First-principles data

crystal, space group, case, functional, result
HfNiCuSi2, I-4m2, "(101) surface, ending in half a plane of Hf over Ni and, on the other side, ending in half a plane of Hf over Cu", r²SCAN, mean surface energy 2.20 J/m²; mean tensile surface stress averaged over directions 1.2 N/m
yttrium trifluoride, No. 62, "Au hopping between interstitial positions, orthorhombic, 1- charge state", HSE06, migration barrier (in all three dimensions) 0.92 eV